First-principles data

CsLiHg2S3 (space group P2221) by r2SCAN -> ρ 5.75 g/cm3, energy relative to the most stable decomposition products 64 meV/atom, cohesive energy (E_coh) 2.48 eV/atom
NaFeSe2 (space group Pmc2_1, orthorhombic) by r2SCAN -> ρ 3.67 g/cm3, cohesive energy (E_coh) 3.44 eV/atom
La3Te2I2 (space group R-3m, rhombohedral) by r2SCAN+rVV10 -> ρ 5.90 g/cm3, energy relative to the most stable decomposition products 16 meV/atom, cohesive energy (E_coh) 4.67 eV/atom, total density of states (TDOS) at E_F 0.78 per eV per atom
WSi2N4 (space group P6_3/mmc, hexagonal) by PBE -> ρ 6.13 g/cm3, energy relative to the most stable decomposition products -75 meV/atom, cohesive energy (E_coh) 6.44 eV/atom
CrSBr (space group Pmmn, orthorhombic) by r2SCAN+rVV10 -> ρ 4.09 g/cm3, energy relative to the most stable decomposition products -3 meV/atom, cohesive energy (E_coh) 3.84 eV/atom [measured: density = 4.148 g/cm³ (single crystal, 100 K, single-crystal XRD)]
ZnThWO6 (space group Cm) by r2SCAN -> ρ 7.80 g/cm3, energy relative to the most stable decomposition products 101 meV/atom, cohesive energy (E_coh) 6.33 eV/atom
Ca3Co2O6 (space group Fdd2, orthorhombic), no spin by r2SCAN+U -> ρ 4.36 g/cm3
K3YF6 (space group P2_1/c, monoclinic) by r2SCAN -> ρ 2.88 g/cm3, energy relative to the most stable decomposition products 22 meV/atom, cohesive energy (E_coh) 4.77 eV/atom
Cs2Pt4Cd3 (space group Ibam, orthorhombic) by r2SCAN -> ρ 9.29 g/cm3, energy relative to the most stable decomposition products 300 meV/atom, cohesive energy (E_coh) 3.06 eV/atom, total density of states (TDOS) at E_F 0.25 per eV per atom
Li2MnO3 (space group Fddd) by r2SCAN+U -> ρ 3.95 g/cm3, energy relative to the most stable decomposition products -81 meV/atom [measured: Li2MnO3 (monoclinic, C2/m): density = 3.9 g/cm³]
GdHg3Tl2 (space group P6_322, hexagonal) by r2SCAN -> ρ 12.16 g/cm3, energy relative to the most stable decomposition products 131 meV/atom, cohesive energy (E_coh) 1.74 eV/atom, total density of states (TDOS) at E_F 0.53 per eV per atom
Cr2S3 (space group P6_322, hexagonal) by r2SCAN -> ρ 4.00 g/cm3, energy relative to the most stable decomposition products 79 meV/atom, cohesive energy (E_coh) 4.13 eV/atom [measured: Cr2S3 (phase not stated): cohesive energy = 4.05 eV per atom (heats of formation); Cr2S3 (rhombohedral, R-3): density = 3.77 g/cm³]